First-principles data

Compound & Space group & Functional & Result \\
\hline
La5Al2Bi & I4/mcm, no. 140 & r²SCAN & G 18.6 GPa; Young modulus 48.7 GPa; Poisson's ratio 0.31; theoretical density 6.15 g/cm^3; bulk modulus B 42.4 GPa; universal anisotropy 1.3 \\
Ru4Ir5Zn & P4/mmm, no. 123 & r²SCAN & G 187 GPa; Young modulus 467 GPa; Poisson's ratio 0.25; theoretical density 17.1 g/cm^3; bulk modulus B 313 GPa; universal anisotropy 0.19 \\
ScHfAg & Cmcm, no. 63 & r²SCAN & maximum ρλ over the transport axes 25.7 ×10⁻¹⁶ Ω m² \\
Ba2Sb2S5 & Ima2, no. 46 & r2SCAN+rVV10 & electron band mass 0.43 m_0 \\
La8C3N & P6_3mc, no. 186 & r²SCAN & unscreened plasma frequency 1.31 eV; rms electron group velocity at EF 1.98 ×10⁵ m/s; product of electrical resistivity ρ and carrier mean free path λ 65.1 ×10⁻¹⁶ Ω m²; minimum plasma frequency 0.86 eV; ωp,max 1.49 eV; product of resistivity and electron mean free path along the most favourable axis 53.2 ×10⁻¹⁶ Ω m² \\
CaMg3Rh4 & P4/mmm, no. 123 & r²SCAN & ε″ (interband, 3 eV) 7.8; ε″ (interband, 5 eV) 5.1 \\
BaSrMn2O5 & P4/mmm, no. 123 & r2SCAN+U & conduction-band effective mass parallel to the ab plane 0.73 m_0 \\
ZrTa2Nb3 & P4/mmm, no. 123 & r²SCAN & ⟨V_Bader⟩(Zr) 17.4 Å³; ⟨V_Bader⟩(Ta) 19.1 Å³; ⟨V_Bader⟩(Nb) 19.1 Å³ \\
Sr2Au2Pb & Cmmm & r²SCAN & V/N 28.6 Å3/atom \\
Cs3PbZn2F9 & P-3m1, no. 164 & r²SCAN & formation energy -2.76 eV per atom \\
NiPd6Zn2 & Fmmm, no. 69 & r²SCAN & G 56.3 GPa; Young modulus 152 GPa; Poisson's ratio 0.35; theoretical density 10.8 g/cm^3; bulk modulus B 169 GPa; universal anisotropy 1.6 \\
BaBi(CO3)2 & C2/c, no. 15 & r²SCAN & volume-normalized absorption cross section of a small nanosphere in water (400–700 nm) 8.7 μm²/μm³; volume-normalized absorption cross section of a small nanosphere in water (700–1350 nm) 19 μm²/μm³ \\
Hf4Co & I4/m & r²SCAN & formation energy -0.09 eV per atom \\
LaAuAsF & P4/nmm, no. 129 & r²SCAN & ⟨V_Bader⟩(La) 19.9 Å³; ⟨V_Bader⟩(Au) 20.3 Å³; ⟨V_Bader⟩(As) 23.0 Å³; ⟨V_Bader⟩(F) 12.8 Å³ \\
Ti2Pd3Ag & P4/mmm, no. 123 & r²SCAN & Vzz at the Ti nucleus 1.10 ×10²¹ V/m²; EFG asymmetry parameter η at the Ti site 0.00; absolute value of eQV_zz/h at the titanium nucleus 6.56 MHz; highest pure quadrupole resonance frequency of titanium 1.41 MHz; Vzz at the Ag nucleus 0.80 ×10²¹ V/m²; EFG asymmetry parameter η at the Ag site 0.00 \\
BaAuNpO6 & C2, no. 5 & r²SCAN & mh* (∥ b) 2.2 m_0; mh* normal to the bc plane 3.5 m_0; hole effective mass along the c axis 10 m_0 \\